First-principles data

r²SCAN run on MgScO(BO3) (Pmc2_1) finished: r2SCAN gap without the coupling = 3.95 eV
r²SCAN run on TlRh(CO3)2 (R-3) finished: r2SCAN gap without the coupling = 2.17 eV
r²SCAN run on C14H14O3S (P-1) finished: r2SCAN gap without the coupling = 2.83 eV
r²SCAN run on NaHgGaF6 (P-31c) finished: r2SCAN gap without the coupling = 3.58 eV